Calculated properties

According to HSE06-D3(BJ)//r2SCAN+rVV10, the reaction Al(acac)2* + F* + Sn(acac)2(g) → Al(acac)3* + SnF(acac)(g) at a top Al atom (originally bonded to 5 F) on α-AlF₃(11-20) (1.39 nm² slab cell) (remark: not checked against measurements; a state may be metastable) has an energy of reaction for ligand uptake of 0.27 eV.
At the HSE06-D3(BJ)//r2SCAN+rVV10 level, the reaction Al(OCH3)2* + F* + Si(CH3)3(OCH3)(g) → Al(OCH3)3* + SiF(CH3)3(g) at a top Al atom (originally bonded to 3 O and 3 F) on fluorinated α-Al₂O₃(0001), θ(F) = 15.3 nm⁻² (1.37 nm² slab cell) (remark: not checked against measurements; a state may be metastable) shows an energy of reaction for ligand uptake of -0.10 eV.
According to HSE06-D3(BJ)//r2SCAN+rVV10, the reaction Zr(acac)3* + F* + Sn(acac)2(g) → Zr(acac)4* + SnF(acac)(g) at a top Zr atom (originally bonded to already come out onto the surface, 6.4 Å from its site, and has 6 F) on fluorinated monoclinic ZrO2(-111), with 18.0 F per nm² (in a rebuilt form of the surface, 1.33 nm² cell) (remark: not checked against measurements; a state may be metastable; crowded by its periodic images; includes a rearrangement of the surface; the surface has many rebuilt forms, and lower ones may exist; the surface is metastable, as it has a lower form) has an energy of reaction for ligand uptake of 0.35 eV.
At the RPBE//r2SCAN+rVV10 level, the reaction Zn* + F* + CF3COOH(g) → Zn(CF3COO)* + HF(g) at a top Zn atom (originally bonded to 4 F and 1 O) on fluorinated wz-ZnO(10-10), 11.9 F nm⁻² (1.34 nm² slab cell) (remark: not checked against measurements; the surface is metastable, as it has a lower form) shows an energy of reaction for ligand uptake of 0.62 eV.
At the rev-vdW-DF2//r2SCAN+rVV10 level, the reaction Hf* + F* + HNMe2(g) → Hf(NMe2)* + HF(g) at a top Hf atom (originally bonded to 6 F) on (100) facet of HfF₄ (1.52 nm² slab cell) (remark: not checked against measurements) shows an energy of reaction for ligand uptake of 0.70 eV.
At the ωB97M-V//r2SCAN+rVV10 level, the reaction Hf* + CO(g) → Hf(CO)* at a top Hf atom (originally bonded to 4 O and 3 Cl) on chlorinated (-111) facet of m-HfO₂ carrying 9.2 Cl per square nanometre (1.31 nm² slab cell) (remark: not checked against measurements; includes the strain of a crowded layer; may include a rearrangement of the surface) shows an energy of reaction for ligand uptake of -0.29 eV.
According to RPBE//r2SCAN+rVV10, the reaction Zr* + F* + Hdmae(g) → Zr(dmae)* + HF(g) (dmae = 2-dimethylaminoethoxide) at a top Zr atom (originally bonded to 6 F) on β-ZrF4(100) (1.54 nm² cell) (remark: not checked against measurements) has an energy of reaction for ligand uptake of 0.04 eV.
According to rev-vdW-DF2//r2SCAN+rVV10, the reaction HfCl3* + F* + HCl(g) → HfCl4* + HF(g) at the added Hf atom (originally bonded to 6 F) on HfF₄(100) carrying one additional HfF₄ formula unit (1.52 nm² slab cell) (remark: not checked against measurements; a state may be metastable) has an energy of reaction for ligand uptake of 0.34 eV.
At the ωB97M-V//r2SCAN+rVV10 level, the reaction Ga* + F* + CH3OH(g) → Ga(OCH3)* + HF(g) at a top Ga atom (originally bonded to 3 F and 2 O) on fluorinated β-Ga2O3(010), with 11.6 F per nm² (1.37 nm² cell) (remark: not checked against measurements; the surface is metastable, as it has a lower form) shows an energy of reaction for ligand uptake of -0.21 eV.
At the r2SCAN+rVV10 level, the reaction Si* + F* + Hacac(g) → Si(acac)* + HF(g) at a top Si atom (originally bonded to 3 N and 1 F) on (0001)-oriented β-Si₃N₄ with a mixed surface termination of F (6.0 per nm²) and NH (6.0 per nm²) (1.50 nm² slab cell) (remark: not checked against measurements) shows an energy of reaction for ligand uptake of 0.61 eV.